DFT results

r²SCAN gives the Agᵢ defect in Ti₃SnO₈ [P2/m, no. 10] a binding energy Eb of one inserted Ag atom of -3.98 eV, a relaxation volume of one Ag interstitial of 25.2 Å^3 and a M_tot(host cell + one Ag atom) − M_tot(host cell) of 1 μ_B.